| Compound | Theory | Energy per atom referenced to the R3m structure [meV atom⁻¹] |
|---|---|---|
| 3C-SiC | GFN1-xTB (tight binding) | -17.05 |